## Ca on Ga's site with added H near the interface of Si3N4 on the polar faces of GaN, 3.0 Å inside GaN from interface 1, Si₃N₄/GaN on the (0001) Ga face
HISS results
remark: one site in one model; shallow levels aren't counted; its depth differs with its charge
thermodynamically stable charge state for all Fermi levels in the GaN gap: 0.00 e